{"formula": "(-111) facet of monoclinic ZrO2 hydroxylated to 4.5 bridging OH sites per nm²", "case": "band of the bend of OH bonded to two Zr (the higher in wavenumber of 2 such; 2 modes per cell) at the reacting site after the step O-H* + HfCl4 → O-HfCl3* + HCl, 1.3 nm² supercell", "xc": "GGA-PBEsol", "remark": "such values missed their lab check in r2SCAN+rVV10; the product may have lower forms", "harmonic wavenumber (intensity-weighted mean) [cm-1]": 816}
{"formula": "gaseous LaBr3⁻", "case": "doublet, anion of: lanthanum tribromide", "xc": "ωB97X-D3(BJ)", "zero-point energy [eV]": 0.043}
{"formula": "bond-breaking attack by aqueous HF, with HCl present, on the Si–O bond of the low-k SiOCH model cluster Si(OSiH3)2(CH3)–OSiH3", "case": "explicit solvation by 3 extra waters, 1 molar etchant in preassociated form, associative channel", "xc": "PBE0-D3(BJ)/SMD//B3LYP-D4", "remark": "this method missed its lab check; the change with temperature is unreliable", "log10 of the Eyring rate per bond in s⁻¹ (80 °C, 1 mol/L of preassociated etchant)": -1.4}
{"formula": "F2 on the fully Si–H terminated 4H-SiC(0001) surface", "case": "coverage 1.02 per nm², reacted: split into F (on Si) and HF (with H from the surface, unbound), 1 F-F bond opened", "xc": "HSE06-D3//r2SCAN+rVV10", "remark": "not checked against measurements; other products may be lower", "reactive adsorption energy from the gas (negative if exothermic) [eV]": -7.25}
{"formula": "transition state of the gas-phase oxidative addition Ru(dmbd)(CO)2 + CH4 → RuH(dmbd)(CH3)(CO)2", "case": "singlet path, step 1 of 2; dmbd: 2,3-dimethylbutadiene", "xc": "ωB97X-D3(BJ)", "magnitude of the imaginary frequency [cm-1]": 253, "total Hirshfeld charge on the first reactant's atoms [e]": 0.01}
{"formula": "gas-phase reaction ReBr4 → ReBr3 + Br", "xc": "ωB97M-V//PBE0-D3(BJ)", "remark": "a ground state's spin is unsure", "bond dissociation enthalpy at 298 K [kJ/mol]": 238.4, "Gibbs energy of reaction at 298 K and 1 bar [kJ/mol]": 196, "Gibbs energy of reaction at 500 K and 1 bar [kJ/mol]": 167, "Gibbs energy of reaction at 700 K and 1 bar [kJ/mol]": 137}
{"formula": "AuAl", "sg": "P21/m, no. 11", "case": "native Al interstitial (Al_i), cell_angle_beta 92", "xc": "r2SCAN + defect scattering theory", "remark": "not checked against measurements", "residual resistivity in the dilute limit (averaged over directions) [μΩ cm per at.%]": 8.74, "residual resistivity in the dilute limit (along a) [μΩ cm per at.%]": 10.5, "residual resistivity in the dilute limit (along b) [μΩ cm per at.%]": 9.58, "residual resistivity in the dilute limit (along c) [μΩ cm per at.%]": 6.15}
{"formula": "gas-phase dissociation GaH3(PH3)⁺ (in loosely held pieces) → GaH3⁺ (as loosely held pieces) + PH3", "xc": "ωB97M-V//ωB97X-D3(BJ)", "remark": "not checked against measurements", "dissociation energy at 0 K [eV]": 2.51}